Simulation summary

compound; symmetry; functional; m_e* [mₑ]
GaV3O9; C2/c; r2SCAN; 4.30
C₇H₁₃BF₃N; #11; r²SCAN+rVV10; 0.89
Rb6Si10O23; P-62m; r2SCAN; 0.50
C₁₃H₁₄N₄O₃S; #2; r²SCAN+rVV10; 3.50
C₂H₆CdCl₂N₁₀; #14; r²SCAN+rVV10; 7.40
Na3Fe(NH3)(CN)5·7H2O; P-1; r²SCAN+rVV10; 6.90
scandium sesquisulfide; #70; r2SCAN; 0.53
Rb₂SrTa₂O₇ (rubidium strontium tantalum oxide); #139; r2SCAN; 0.48
AlInZnTe₃Se; #1; r²SCAN+rVV10; 0.44
In₅S₅Br; #31; r2SCAN; 0.55
MnVCl₄ (manganese vanadium chloride); #74; r²SCAN+U; 2.40
MnGa₂Cl₈ (manganese gallium chloride); #12; r²SCAN+U+rVV10; 0.68
NaLiHgO₂ (sodium lithium mercury oxide); #156; r2SCAN; 0.22
CsTlSc2S4; P-6m2; r2SCAN; 0.90
C₄H₆N₂OS; #19; r²SCAN+rVV10; 5.00
RbAg₂F₇ (rubidium silver fluoride); #15; r2SCAN; 3.90